DFT results

According to RPBE ΔSCF on r²SCAN+rVV10 geometries, a Si atom (in C3H9Si; bonded to 3 C, and to Si of the surface) of reacted SiMe3(NHSiMe3) (split into C3H9Si (on Si) and C3H10NSi (on Si)) on clean NiSi(010) (Pnma setting, b the shortest axis) (adsorbate coverage of 0.44 per nm²) (remark: not checked against measurements; the thin slab distorts; the surface is metastable, as it has a lower form; other products may be lower) has a core-level Si 2p3/2 binding-energy shift (relative to Si bonded to N and 3 C in gaseous SiMe3(NHSiMe3), after adding the adsorbate-free surface's work function) of -1.64 eV. At the HSE06 ΔSCF on r²SCAN+rVV10 geometries level, a Si atom (in C3H9Si; bonded to 3 C, and to O of the surface) of reacted SiMe3Cl (split into C3H9Si (on O) and Cl (on Zn)) on clean wurtzite ZnO(10-10) (adsorbate coverage of 0.75 per nm²) (remark: not checked against measurements; other products may be lower) shows a Si 2p3/2 binding energy shift relative to Si bonded to 3 C and one Cl in gas-phase SiMe3Cl of -0.78 eV.